Computed values

According to RPBE ΔSCF on r2SCAN+rVV10 geometries, a Ti atom (in Cl3Ti; bonded to 3 Cl, and to 3 Rh of the surface) of the adsorbed product of the step TiCl4 → TiCl3* + Cl* on clean Rh(111) (adsorbate coverage of 1.01 per nm²) (remark: not checked against measurements; the product may have lower forms; less sure for a transition metal in a compound) has a Ti 2p3/2 binding energy shift relative to Ti bonded to 4 Cl in gas-phase TiCl₄, with the work function of the adsorbate-free surface added of -4.64 eV.
According to r2SCAN ΔSCF on r2SCAN+rVV10 geometries, a surface Ti atom (bonded to 5 N, and to N of the adsorbate; 0.1 Å below the adsorbate-free surface's top heavy atom; one of 2 alike) beside intact adsorbed SiH(NMe2)3 on clean (100) surface of TiN (adsorbate coverage of 0.86 per nm²) (remark: its lab check passed, but had no case like this) has a Ti 2p3/2 core-level shift with respect to the substrate line of 0.02 eV, a Ti 2p3/2 CLS in the initial-state approximation, relative to the substrate peak of 0.07 eV and a final-state contribution to the Ti 2p3/2 core-level shift relative to the substrate peak of -0.05 eV.
At the RPBE ΔSCF on r2SCAN+rVV10 geometries level, a surface Ti atom (bonded to 8 Si, and to S of the adsorbate; level with the adsorbate-free surface's top heavy atom) beside intact adsorbed MeSH on bare C54-TiSi2(001) (coverage 0.64 per nm²) (remark: its lab check passed, but had no case like this; the thin slab distorts; the surface is metastable, as it has a lower form) shows a Ti 2p3/2 core-level shift with respect to the substrate line of 0.47 eV.
According to PBEsol ΔSCF on r2SCAN+rVV10 geometries, a surface Ti atom (bonded to 4 O, and to 2 F of the adsorbate; 0.6 Å below the adsorbate-free surface's top heavy atom) beside reacted F2 (split into 2 × F (on Ti)) on bare (101) surface of anatase TiO₂ (adsorbate coverage of 0.86 per nm²) (remark: its lab check passed, but had no case like this; other products may be lower; less sure, as electrons probably drifted into a level that the hole pulls down; less sure for a transition metal in a compound) has a Ti 2p3/2 core-level shift with respect to the substrate line of 0.57 eV.
At the RPBE ΔSCF on r2SCAN+rVV10 geometries level, a Ti atom (bonded to 3 O and 5 C) of gaseous trimethoxo(pentamethylcyclopentadienyl)titanium (Ti(C5Me5)(OMe)3) (isolated molecule) (remark: less sure for a transition metal in a compound) shows a ΔE_B(Ti 2p3/2) relative to Ti bound to 4 Cl in TiCl₄(g) of -3.33 eV.
At the RPBE ΔSCF on r2SCAN+rVV10 geometries level, a Ti atom (bonded to 4 I, and to 2 Ru and 2 Al of the surface) of intact adsorbed TiI4 on clean (110) surface of RuAl (adsorbate coverage of 1.00 per nm²) (remark: not checked against measurements; partly dissociated, with a bond stretched by over 18%; at best metastable, as a reacted form is lower; less sure for a transition metal in a compound) shows a core-level Ti 2p3/2 binding-energy shift (relative to Ti bonded to 4 I in gaseous titanium tetraiodide, after adding the adsorbate-free surface's work function) of -3.85 eV.
According to r2SCAN ΔSCF on r2SCAN+rVV10 geometries, a Ti atom (in Br3Ti; bonded to 3 Br, and to 4 Si of the surface) of reacted TiBr4 (split into Br3Ti (on Si) and Br (on Si)) on clean Si(100)-p(2×2) with buckled dimers (adsorbate coverage of 0.85 per nm²) (remark: not checked against measurements; other products may be lower; less sure, as electrons probably drifted into a level that the hole pulls down; less sure for a transition metal in a compound) has a ΔE_B(Ti 2p3/2) relative to Ti bound to 4 Br in TiBr₄(g) of -3.44 eV and a screening contribution to the Ti 2p3/2 binding energy shift with respect to Ti bound to 4 Br atoms in gaseous TiBr₄ of -3.04 eV.
According to r2SCAN ΔSCF on r2SCAN+rVV10 geometries, a Ti atom (bonded to 4 I, and to Ni of the surface) of intact adsorbed TiI4 on clean (110) surface of NiAl (adsorbate coverage of 1.08 per nm²) (remark: not checked against measurements; at best metastable, as a reacted form is lower; less sure for a transition metal in a compound) has a core-level Ti 2p3/2 binding-energy shift (relative to Ti bonded to 4 I in gaseous titanium tetraiodide, after adding the adsorbate-free surface's work function) of -3.63 eV, an initial-state part of the Ti 2p3/2 shift (relative to Ti bonded to 4 I in gaseous titanium tetraiodide, after adding the adsorbate-free surface's work function) of -0.64 eV and a final-state (screening) part of the Ti 2p3/2 shift (relative to Ti bonded to 4 I in gaseous titanium tetraiodide, after adding the adsorbate-free surface's work function) of -2.99 eV.
At the RPBE ΔSCF on r2SCAN+rVV10 geometries level, a Ti atom (bonded to 4 O) of gaseous tetrakis(tert-butoxo)titanium (Ti(OtBu)4) (one molecule in free space) (remark: less sure for a transition metal in a compound) shows a ΔE_B(Ti 2p3/2) relative to Ti bound to 4 Cl in TiCl₄(g) of -2.75 eV.
At the r2SCAN ΔSCF on r2SCAN+rVV10 geometries level, a Ti atom (bonded to 4 Cl, and to 2 O of the surface) of intact adsorbed TiCl4 on OH-terminated amorphous Al₂O₃ (7.2 OH nm⁻²) (adsorbate coverage of 0.90 per nm²) (remark: not checked against measurements; one small patch, and a learned potential made the glass; the surface is metastable, as it has a lower form; less sure, as electrons probably drifted into a level that the hole pulls down; less sure for a transition metal in a compound) shows a ΔE_B(Ti 2p3/2) relative to Ti bound to 4 Cl in TiCl₄(g) of -1.71 eV and a screening contribution to the Ti 2p3/2 binding energy shift with respect to Ti bound to 4 Cl atoms in gaseous TiCl₄ of -1.30 eV.
According to r2SCAN ΔSCF on r2SCAN+rVV10 geometries, a Ti atom (bonded to 4 F, and to 2 O of the surface) of intact adsorbed TiF4 on hydroxylated α-cristobalite SiO₂(101) (single silanols, 4.9 OH/nm²) (adsorbate coverage of 0.61 per nm²) (remark: not checked against measurements; less sure, as electrons probably drifted into a level that the hole pulls down; less sure for a transition metal in a compound) has a ΔE_B(Ti 2p3/2) relative to Ti bound to 4 F in TiF₄(g) of -1.46 eV and a screening contribution to the Ti 2p3/2 binding energy shift with respect to Ti bound to 4 F atoms in gaseous TiF₄ of -1.38 eV.
At the r2SCAN ΔSCF on r2SCAN+rVV10 geometries level, a Ti atom (bonded to 4 F, and to Co of the surface) of intact adsorbed TiF4 on bare CoSi2(111), ending in a Si-Co-Si trilayer (coverage 0.91 per nm²) (remark: not checked against measurements; less sure for a transition metal in a compound) shows a Ti 2p3/2 binding energy shift relative to Ti bonded to 4 F in gas-phase TiF₄, with the work function of the adsorbate-free surface added of -6.10 eV, an initial-state contribution to ΔCEBE(Ti 2p3/2) w.r.t. Ti bonded to 4 F in an isolated TiF₄ molecule, with the work function φ of the adsorbate-free slab added of -0.73 eV and a core-hole screening part of ΔE_B(Ti 2p3/2) relative to Ti coordinated by 4 F in TiF₄(g), with the adsorbate-free work function Φ added of -5.37 eV.
At the r2SCAN ΔSCF on r2SCAN+rVV10 geometries level, a Ti atom (in Cl2Ti; bonded to 2 Cl, and to 4 W of the surface) of reacted TiCl4 (split into Cl2Ti (on W) and 2 × Cl (on W)) on clean W(110) (adsorbate coverage of 0.88 per nm²) (remark: not checked against measurements; other products may be lower; less sure for a transition metal in a compound) shows a Ti 2p3/2 binding energy shift relative to Ti bonded to 4 Cl in gas-phase TiCl₄, with the work function of the adsorbate-free surface added of -5.90 eV, an initial-state contribution to ΔCEBE(Ti 2p3/2) w.r.t. Ti bonded to 4 Cl in an isolated TiCl₄ molecule, with the work function φ of the adsorbate-free slab added of -2.25 eV and a core-hole screening part of ΔE_B(Ti 2p3/2) relative to Ti coordinated by 4 Cl in TiCl₄(g), with the adsorbate-free work function Φ added of -3.65 eV.
According to r2SCAN ΔSCF on r2SCAN+rVV10 geometries, a Ti atom (in C6H23HfN6Ti; bonded to 5 N) of the adsorbed product of the step Hf-N-H* + Ti(NMe2)4 → Hf-N-Ti(NMe2)3* + HNMe2 (earlier: HfCl4 binds at N-H and loses Cl as HCl, then NH3 replaces the grafted group's Cl with NH2, releasing HCl (three times)) on β-Si3N4(0001) with 6.0 NH2 and 6.0 NH per nm² (coverage 0.67 per nm²) (remark: not checked against measurements; the product may have lower forms; less sure for a transition metal in a compound) has a core-level Ti 2p3/2 binding-energy shift (relative to Ti bonded to 4 N in gaseous Ti(NMe2)4) of -1.51 eV, an initial-state part of the Ti 2p3/2 shift (relative to Ti bonded to 4 N in gaseous Ti(NMe2)4) of -0.59 eV and a final-state (screening) part of the Ti 2p3/2 shift (relative to Ti bonded to 4 N in gaseous Ti(NMe2)4) of -0.92 eV.
According to RPBE ΔSCF on r2SCAN+rVV10 geometries, a Ti atom (in I3Ti; bonded to 3 I, and to 3 Ru of the surface) of reacted TiI4 (split into I3Ti (on Ru) and I (on Ru)) on clean Ru(0001) (adsorbate coverage of 0.99 per nm²) (remark: not checked against measurements; other products may be lower; less sure for a transition metal in a compound) has a core-level Ti 2p3/2 binding-energy shift (relative to Ti bonded to 4 I in gaseous titanium tetraiodide, after adding the adsorbate-free surface's work function) of -3.80 eV.